At the PBEsol level, ordered Mg1.5Cd0.5IrSi in Cm shows a calculated band gap of 0.0 eV. According to HSE12s+SOC, the (110) surface plane of ScZrZn2 in Fm-3m (7.0 Å film) has a calculated band gap of 0.0 eV. According to PBEsol, a slab cut parallel to the (110) plane of Sr2AuBi (about 8 Å thick, with Sb for the outermost Bi) has a calculated band gap of 0.0 eV. According to LDA, Sc8Te in P-62m has a calculated band gap of 0.0 eV. At the PBEsol level, the (101) surface plane of AgCu5Zn4 in P4/mmm (11.4 Å film) shows a calculated band gap of 0.0 eV. According to HSE06, a (11-20) film of NiCuAl3 (about 8 Å thick) has a calculated band gap of 0.0 eV. According to HSE06, SrLa5Au6 in Cmmm has a calculated band gap of 0.0 eV. Experimentally, bulk RhAsS (phase not stated) has a band gap of 1.2 eV. According to HSE06, the (110) surface of RhAsS in P213 (4.1 Å film) has a calculated band gap of 0.6 eV. According to LDA, the (11-20) surface of PdAu2 in R-3m (5.7 Å film) has a calculated band gap of 0.0 eV. At the vdW-DF2 level, the (010) surface plane of NbCoGe in Pnma (7.4 Å film) shows a calculated band gap of 0.0 eV. According to HISS, the (100) surface of KNaMoO2F4 in P4/nmm (12.0 Å film) (remark: doubtful: the cells may differ in a second way, such as a distortion that only some of them made, so their differences needn't come from the stated change) has a calculated band gap of 5.4 eV. According to HSE06, Sr4CdInSnSi in Cm has a calculated band gap of 0.0 eV.